Computed values

crystal, space group, system, experiment, method, remark, result
BaPtGe3, Fmm2, -, -, DFT-LDA, -, mean density of states in a window of roughly ±0.4 eV centred on EF 0.331 states/eV per atom
rhombohedral AlZnBa2, No. 160, "(11-20) face, 8.9 Å thin film", -, DFT (PBEsol), -, mean density of states in a window of roughly ±0.2 eV centred on EF 1.166 states/eV per atom
tetragonal VWO4, No. 109, "(110) face, 4.7 Å thin film", -, DFT (PBEsol), -, ionization potential 5.22 eV
TlInCl6, C2, -, -, rev-vdW-DF2, -, bulk modulus 15 GPa
cubic Al4PtCo3, No. 229, -, -, DFT (PBEsol), -, bulk modulus 191 GPa
tetragonal Mg3Ca4, No. 139, -, -, DFT (PBEsol), -, mean density of states in a window of roughly ±0.4 eV centred on EF 0.825 states/eV per atom
rhombohedral SrBaSbCl, No. 160, -, -, HISS, -, bulk modulus 22 GPa
rhombohedral Mo3W2Ta3, No. 166, "neutral Ta monovacancy, 32-atom cell, chemical potentials of the pure elements", -, DFT (PBEsol), -, formation energy E_f 5.01 eV
La3YZn3Ga, R3m, -, -, r2SCAN meta-GGA, -, transverse sound velocity vt of the polycrystalline aggregate 2.116 km s⁻¹; Debye temperature from elastic constants 238.1 K
monoclinic AlCu4WTi2, No. 11, "(010) face, 8.4 Å thin film", -, HISS, -, mean density of states in a window of roughly ±0.2 eV centred on EF 0.323 states/eV per atom
BaZnSe2, P42/m, "(101) surface, 12.8 Å film", -, HSE06 hybrid DFT, -, E_vac − E_CBM 3.00 eV
trigonal Mo4TaCN4, No. 156, "neutral Ta-on-Mo antisite (site 1 of 4), calculated in a cell of 40 atoms", -, r2SCAN meta-GGA, -, average outward displacement of the defect's nearest neighbors -0.007 angstrom; largest displacement of a host atom 0.026 angstrom
In2Al2P3As, P3m1, "neutral In vacancy (site 2 of 2), 32-atom cell", -, SOGGA, -, maximum atom-resolved spin moment 0.253 Bohr magnetons
orthorhombic CdSn2TeS2, No. 63, -, -, HSE06 hybrid DFT, -, computed VBM–CBM gap 0.00 eV
tetragonal PdTi5, No. 123, "neutral Ti interstitial, calculated in a cell of 24 atoms", -, SOGGA, -, mean density of states in a window of roughly ±0.4 eV centred on EF 1.157 states/eV per atom
La2AsSb, P4/mmm, "(110) surface, 12.6 Å film", -, r2SCAN meta-GGA, -, ionization potential 3.96 eV
Fe5Al8, I-43m, "Ga substituting for Al (12-fold site), 1 in 16", -, DFT (PBEsol), -, mean density of states in a window of roughly ±0.4 eV centred on EF 0.542 states/eV per atom; spin polarisation of the electronic states near the Fermi level -48.90 %; M_tot per cell 14.55 Bohr magnetons; maximum atom-resolved spin moment 1.848 Bohr magnetons
rhombohedral SnTi3Sc2Na2O12, No. 146, -, -, MACE-MPA-0 (machine-learned potential), -, volume per atom 11.5 Å^3/atom
orthorhombic GaCu2Ca2, No. 71, "(100) face, 4.2 Å thin film", -, r2SCAN+D3(BJ)-ATM, -, surface energy 1.05 J/m^2
monoclinic Zn6BeS4Te3, No. 8, "neutral Zn monovacancy (site 2 of 6), 28-atom cell, chemical potentials of the pure elements", -, SCAN+rVV10, doubtful: it includes the strain energy of another functional's geometry, formation energy E_f 2.55 eV
tetragonal Pd2Si, No. 129, -, -, r2SCAN meta-GGA, -, cell parameter a 3.759 angstrom; unit-cell edge length c 6.218 angstrom
tetragonal Zn2Rh3Mo, No. 123, -, -, r2SCAN+SOC, -, heat of formation -0.36 eV atom⁻¹
orthorhombic Ga, No. 63, "(010) face, 16.0 Å thin film", Ga (phase not stated): work function 4.2 eV (polycrystal or average over low-index faces), r2SCAN+D3(BJ), -, electron work function 4.49 eV
hexagonal Sr2Zn2GeSn, No. 187, -, -, r2SCAN meta-GGA, -, volume per atom 26.4 Å^3/atom
cubic La4PoTe3, No. 221, "neutral La monovacancy (next to 2 Po and 4 Te), calculated in a cell of 32 atoms", -, LDA+SOC, -, mean density of states in a window of roughly ±0.4 eV centred on EF 0.740 states/eV per atom
orthorhombic PuSb2, No. 64, -, -, PBEsol+SOC, -, net magnetization 1.52 μB per atom
IrInO4, P21/c, -, -, DFT (PBEsol), -, mean density of states in a window of roughly ±0.4 eV centred on EF 0.540 states/eV per atom
orthorhombic Sn3Ge8Si, No. 25, "neutral Sn monovacancy (next to 2 Si and 2 Sn), calculated in a cell of 24 atoms", -, r2SCAN meta-GGA, -, computed energy gap between occupied and unoccupied states 0.000 eV
Sr3PdSn3Bi2, P-62m, "(10-10) surface, 14.1 Å film", -, HSE06 hybrid DFT, doubtful: it includes the strain energy of another functional's geometry, surface energy 0.36 J/m^2
Li3AlGa2S6, Cm, -, -, DFT (PBEsol), -, average nearest-neighbor distance around Al (CN = 6) 2.428 angstrom; average nearest-neighbor distance around Ga (CN = 6) 2.472 angstrom
Mg3N2, Ia-3, "Pd substituting for Mg, 1 in 24", "undoped Mg3N2 (anti-bixbyite, Ia-3): band gap 2.8 eV", r2SCAN+D3(BJ), doubtful, computed width of the largest electronic gap close to EF 1.110 eV
tetragonal TiCs2Br5I, No. 107, "(100) face, 15.3 Å thin film", -, HSE06 hybrid DFT, -, E_vac − E_CBM 4.33 eV